Calculations on tetragonal In8ZnLa2 [P4/mmm] with DFT-r2SCAN yield a nearest-neighbour bond length d(Zn–In) of 2.86 angstrom, an In–In nearest-neighbor distance of 3.04 angstrom and a nearest-neighbour bond length d(La–In) of 3.32 angstrom.

With DFT-r2SCAN, we obtain for YSe2 [P21/c] a Se–Se nearest-neighbor distance of 2.49 angstrom and a nearest-neighbour bond length d(Y–Se) of 2.92 angstrom.

Calculations on monoclinic BiRhSb [P21/c] with DFT-r2SCAN yield a nearest-neighbour bond length d(Rh–Sb) of 2.67 angstrom and a nearest-neighbour bond length d(Rh–Bi) of 2.70 angstrom.

With r2SCAN+rVV10, we obtain for trigonal C6H18ClN3O7S [P31c] a nearest-neighbour bond length d(H–O) of 0.98 angstrom, a nearest-neighbour bond length d(H–N) of 1.03 angstrom, a nearest-neighbour bond length d(C–H) of 1.09 angstrom, a nearest-neighbour bond length d(O–S) of 1.48 angstrom and a nearest-neighbour bond length d(H–Cl) of 2.11 angstrom.

With r2SCAN+rVV10, we obtain for orthorhombic Ba5P2O [Pnma] a nearest-neighbour bond length d(Ba–O) of 2.56 angstrom and a nearest-neighbour bond length d(Ba–P) of 3.19 angstrom.

Calculations on VNi14Sb [P4/mmm] with DFT-r2SCAN yield a Ni–Ni nearest-neighbor distance of 2.43 angstrom, a nearest-neighbour bond length d(Ni–Sb) of 2.52 angstrom and a nearest-neighbour bond length d(V–Ni) of 2.52 angstrom.

Calculations on monoclinic Pd2Ca2Ba [C2/m] with DFT-r2SCAN yield a nearest-neighbour bond length d(Ca–Pd) of 2.90 angstrom and a nearest-neighbour bond length d(Ba–Pd) of 3.41 angstrom.

Calculations on Mg2AuZn [P4/mmm] with DFT-r2SCAN yield a nearest-neighbour bond length d(Mg–Au) of 2.81 angstrom and a nearest-neighbour bond length d(Mg–Zn) of 2.84 angstrom.

Calculations on monoclinic NiCaGe2O6 [P21/c] with r2SCAN+U yield a nearest-neighbour bond length d(Ge–O) of 1.71 angstrom, a nearest-neighbour bond length d(Ni–O) of 2.02 angstrom and a nearest-neighbour bond length d(Ca–O) of 2.33 angstrom.

Calculations on rhombohedral UInI6 [R-3] with r2SCAN+U yield a nearest-neighbour bond length d(In–I) of 2.96 angstrom and a nearest-neighbour bond length d(U–I) of 3.14 angstrom.

With r2SCAN+U+rVV10, we obtain for hexagonal Mn3Tl5Cl12 [P-62m] a nearest-neighbour bond length d(Mn–Cl) of 2.50 angstrom and a nearest-neighbour bond length d(Tl–Cl) of 3.07 angstrom.

With DFT-r2SCAN, we obtain for hexagonal NbBaS3 [P63/mmc] a nearest-neighbour bond length d(Nb–S) of 2.49 angstrom and a nearest-neighbour bond length d(Ba–S) of 3.46 angstrom.

Calculations on Li4Y5Tl4 [I4/m] with DFT-r2SCAN yield a nearest-neighbour bond length d(Li–Tl) of 2.81 angstrom and a nearest-neighbour bond length d(Y–Tl) of 3.17 angstrom.

With r2SCAN+rVV10, we obtain for monoclinic IrAt3 [C2/m] a nearest-neighbour bond length d(Ir–At) of 2.76 angstrom.

With DFT-r2SCAN, we obtain for tetragonal Ni4ZrHf2Sb4 [I-42m] a nearest-neighbour bond length d(Ni–Sb) of 2.57 angstrom, a nearest-neighbour bond length d(Zr–Ni) of 2.57 angstrom and a nearest-neighbour bond length d(Hf–Ni) of 2.58 angstrom.

With DFT-r2SCAN, we obtain for rhombohedral Sn2GaPd4Ca [R-3m] a nearest-neighbour bond length d(Pd–Ga) of 2.46 angstrom, a nearest-neighbour bond length d(Pd–Sn) of 2.63 angstrom and a nearest-neighbour bond length d(Ca–Pd) of 3.19 angstrom.

Calculations on tetragonal SnNb14Ti [P4/mmm] with DFT-r2SCAN yield a Nb–Nb nearest-neighbor distance of 2.80 angstrom, a nearest-neighbour bond length d(Ti–Nb) of 2.86 angstrom and a nearest-neighbour bond length d(Nb–Sn) of 2.94 angstrom.

With DFT-r2SCAN, we obtain for Y3Rh2Sn [P4/mmm] a nearest-neighbour bond length d(Y–Rh) of 2.94 angstrom and a nearest-neighbour bond length d(Y–Sn) of 3.32 angstrom.

Calculations on monoclinic AuPd2Mn2 [C2/m] with DFT-r2SCAN yield a nearest-neighbour bond length d(Mn–Pd) of 2.71 angstrom and a nearest-neighbour bond length d(Mn–Au) of 2.74 angstrom.

With DFT-r2SCAN, we obtain for tetragonal ZnNi9Ta2 [P4/mmm] a nearest-neighbour bond length d(Ta–Ni) of 2.50 angstrom, a Ni–Ni nearest-neighbor distance of 2.52 angstrom and a nearest-neighbour bond length d(Ni–Zn) of 2.52 angstrom.

With r2SCAN+rVV10, we obtain for monoclinic Hg2PbTl2Se4 [C2/m] a nearest-neighbour bond length d(Hg–Se) of 2.61 angstrom, a nearest-neighbour bond length d(Pb–Se) of 3.07 angstrom and a nearest-neighbour bond length d(Tl–Se) of 3.36 angstrom.

Calculations on Cr3Ir5 [Amm2] with DFT-r2SCAN yield a nearest-neighbour bond length d(Cr–Ir) of 2.65 angstrom.

Calculations on tetragonal Pd9FeNb2 [P4/mmm] with DFT-r2SCAN yield a nearest-neighbour bond length d(Nb–Pd) of 2.69 angstrom, a Pd–Pd nearest-neighbor distance of 2.75 angstrom and a nearest-neighbour bond length d(Fe–Pd) of 2.77 angstrom.

Calculations on monoclinic CdBaB2O5 [C2] with DFT-r2SCAN yield a nearest-neighbour bond length d(B–O) of 1.36 angstrom, a nearest-neighbour bond length d(Cd–O) of 2.16 angstrom and a nearest-neighbour bond length d(Ba–O) of 2.71 angstrom.